Simulation summary

alpha-Pt2Si, phosphorus at an interstitial site; r2SCAN; partial atomic volume of a single added P atom 19.9 Å³; M_tot(host cell + one P atom) − M_tot(host cell) 0.00 Bohr magnetons